Computed values

With HLE17, we obtain for the orthorhombic Hg3SSe2 (100) surface (space group Cmc21, no. 36) (19.2 Å thick) an E_vac − E_VBM of 6.89 eV. Calculations on a (001) film of RbNaCdO2 (about 7 Å thick (on the ordered crystal's own axes), with Cs for the outermost Rb) with LDA yield an E_vac − E_VBM of 3.65 eV. Calculations on the monoclinic Pb3CdSSe3 (010) surface (space group Cm, no. 8) (8.4 Å thick) with LDA yield an E_vac − E_VBM of 5.01 eV. With r2SCAN+SOC, we obtain for the (100) surface of In2GaPSb2 (space group I-4m2) (8.7 Å film) an E_vac − E_VBM of 4.74 eV. Calculations on the monoclinic MoSi2O6 (001) surface (space group C2/c, no. 15) (7.3 Å thick) with r2SCAN yield an E_vac − E_VBM of 6.34 eV. Calculations on an ultrathin sheet of monoclinic In3Ga3SSe5 (space group Cm, no. 8) (N = 2 layers) with LDA yield an E_vac − E_VBM of 5.70 eV. Calculations on the orthorhombic RbNa2Bi (100) surface (space group Pmmn, no. 59) (10.9 Å thick) with LDA yield an E_vac − E_VBM of 3.38 eV. Calculations on the orthorhombic BaCaZnAs2 (110) surface (space group Cmc21, no. 36) (4.2 Å thick) with PBEsol yield an E_vac − E_VBM of 3.33 eV. Calculations on a neutral Mo antisite on the Se site (next to 2 Mo and 1 W) in a sheet of WMo2Se6 (27-atom supercell) with AM05 (remark: doubtful) yield an E_vac − E_VBM of 4.07 eV. Calculations on an ultrathin sheet of trigonal PoSbBr (space group P3m1, no. 156) (1L) with TASK (remark: doubtful) yield an E_vac − E_VBM of 6.59 eV. With PBEsol, we obtain for the orthorhombic ordered In0.4Ga0.2Al0.4As (010) surface (space group Imm2, no. 44) (6.2 Å thick) an E_vac − E_VBM of 5.00 eV. With HSE06, we obtain for the (11-20) surface of ScInS2 (space group P63/mmc) (3.7 Å film) an E_vac − E_VBM of 6.09 eV. Calculations on the (001) surface of TlI3 (space group Pnma) (4.8 Å film) with PBEsol yield an E_vac − E_VBM of 5.98 eV. Calculations on the monoclinic Ba2CuP2O8 (001) surface (space group C2/m, no. 12) (6.6 Å thick) with PBEsol (remark: not the ground state) yield an E_vac − E_VBM of 5.02 eV. Calculations on an ultrathin sheet of triclinic GaS2 (space group P-1, no. 2) (N = 3 layers) with PBEsol+D3 yield an E_vac − E_VBM of 5.02 eV. With BLYP, we obtain for the tetragonal K3VO4 (100) surface (space group I-42m, no. 121) (5.6 Å thick) an E_vac − E_VBM of 3.14 eV. Calculations on the (11-20) surface of GaAl3P3As (space group P3m1) (9.7 Å film) with TM yield an E_vac − E_VBM of 5.63 eV. Calculations on the rhombohedral InGeBr3 (10-11) surface (space group R-3, no. 148) (12.2 Å thick) with optB88-vdW yield an E_vac − E_VBM of 5.50 eV. With r2SCAN, we obtain for the tetragonal Cs3H2F (100) surface (space group I4/mmm, no. 139) (4.3 Å thick) an E_vac − E_VBM of 3.17 eV. With HSE06, we obtain for the (100) surface of BaAgSb (space group I41md) (4.7 Å film) an E_vac − E_VBM of 2.62 eV. Calculations on the tetragonal Cs2ReFBr5 (100) surface (space group I4mm, no. 107) (11.2 Å thick) with PBEsol (remark: not the ground state) yield an E_vac − E_VBM of 5.25 eV. Calculations on the monoclinic K5H3F2 (010) surface (space group C2/m, no. 12) (7.7 Å thick) with PBEsol+D3 yield an E_vac − E_VBM of 3.14 eV. Calculations on an ultrathin sheet of rhombohedral ordered Zr0.75Ti0.25S2 (space group R-3m, no. 166) (N = 2 layers) with LDA yield an E_vac − E_VBM of 6.41 eV. With r2SCAN, we obtain for the (111) surface of Mg2Si (space group Fm-3m) (3.7 Å film) an E_vac − E_VBM of 3.65 eV.